Compound; Symmetry; System; Method; Remark; Formation energy [eV per atom]
TiW₃; Fm-3m; -; GGA-PBEsol; -; -0.08
Cu₂InSeS₂; Cc; -; PET-OMAD-S (machine-learned potential); -; -0.38
Mn₂TiS₄; Cm; -; r²SCAN; doubtful; -1.24
TlCu3Se2; C2/m; -; r²SCAN; -; -0.24
Mg5In2Ga; I4/mmm; -; GGA-PBEsol; -; -0.09
CoC₄N₂H₈O₄; C2/m; -; rVV10; -; -0.59
Ag2HPO4; P3112; -; r²SCAN+rVV10; -; -1.38
BaSr3Cu4O6; P1; -; optB88-vdW; doubtful: it includes the strain energy of another functional's geometry; -1.97
Cu₂HgGeTe₄; Pmn2₁; -; SG4; doubtful: it includes the strain energy of another functional's geometry; -0.05
SrVCoP₂; I-4m2; -; WC; doubtful: it includes the strain energy of another functional's geometry; -0.90
W₂Mo₂S₂Te₅Se; Cm; -; PET-MAD-S 1.6 (machine-learned potential); doubtful: it includes the strain energy of another functional's geometry; -0.42
Hf₂TiS₂Se₄; C2/m; freestanding sheet, 1 monolayer; PET-OMat-S (machine-learned potential); doubtful: it includes the strain energy of another functional's geometry; -1.33
Nb₄BC; Fdd2; -; r²SCAN; -; -0.47
ZrNiIr; Imma; -; PET-OMat-S (machine-learned potential); -; -0.65
Sr₃Mg₃In₈; Immm; -; optB88-vdW; doubtful: it includes the strain energy of another functional's geometry; -0.39
TiReMoS₃Se₃; Cm; -; r²SCAN+rVV10; doubtful: it includes the strain energy of another functional's geometry; -0.94
Fe₆GaSi; P4/mmm; -; PET-OMat-S (machine-learned potential); -; -0.19
Ti3NbS8; P-3m1; -; PET-MAD-S 1.6 (machine-learned potential); doubtful: it includes the strain energy of another functional's geometry; -1.45
Mn4Al4SiGe3; I4mm; -; r²SCAN; doubtful: it includes the strain energy of another functional's geometry; -0.20
Pt2Co3Cu3; C222; -; mBEEF; doubtful: the cell isn't fully relaxed; -0.10
TaSn₃SSe₇; Pm; -; optB88-vdW; -; -0.47
MgYAg; P-62m; -; HSE; doubtful: it includes the strain energy of another functional's geometry; -0.29
K2InGaS4; Pc; -; r²SCAN; -; -1.15
Cs₃AlGa₂Bi₃H₃; R3; -; DFT-LDA; doubtful: it includes the strain energy of another functional's geometry; -0.33
SrLa₄Se₅; I4/mmm; -; r²SCAN+D3(BJ); doubtful: it includes the strain energy of another functional's geometry; -2.29
In₃Ga₃As₂Sb₄; C222; -; r²SCAN+D3(BJ)-ATM+SOC; doubtful: it includes the strain energy of another functional's geometry; 0.02
CuSn₂; Fm-3m; -; DFT-LDA; doubtful: it includes the strain energy of another functional's geometry; 0.01
Fe2AsPSe2; P21; -; r²SCAN; -; -0.23
Si₂Se; Cmcm; -; r²SCAN+rVV10; -; -0.20
ZrNbAlC; P-3m1; -; r²SCAN; -; -0.68
ordered SrMg₀.₈Zn₀.₂; P4/mmm; -; BEEF-vdW; doubtful: it includes the strain energy of another functional's geometry; -0.08
SnAt₂; P6₃mc; freestanding sheet, 1 monolayer; r²SCAN+rVV10; -; -0.55